With r²SCAN+rVV10, we obtain for TlZnPuS3 (space group Cmcm) a μ_0M_s of 0.39 T. Calculations on Mn3Pt12Sn (space group P4/mmm) with r2SCAN meta-GGA yield a μ_0M_s of 0.67 T and a Fermi-level spin polarization of 11 %. Calculations on MnNi14Ir (space group Amm2) with r2SCAN meta-GGA yield a μ_0M_s of 0.93 T and a Fermi-level spin polarization of -65 %. With r2SCAN meta-GGA, we obtain for SrVRh2 (space group P4/mmm) a μ_0M_s of 0.12 T and a Fermi-level spin polarization of -14 %. With r2SCAN meta-GGA, we obtain for Zr3Au2Zn7 (space group R-3m) a μ_0M_s of 0.14 T and a Fermi-level spin polarization of -26 %. Calculations on Tl4CrI6 (space group P4/mnc) with r²SCAN+U+rVV10 yield a μ_0M_s of 0.12 T. With r²SCAN+rVV10, we obtain for C32H22CuF2N6S4 (space group C2/m) a μ_0M_s of 0.015 T. Calculations on Ag3CoPd3O8 (space group C2/m) with r²SCAN+U yield a μ_0M_s of 0.075 T and a Fermi-level spin polarization of 9 %.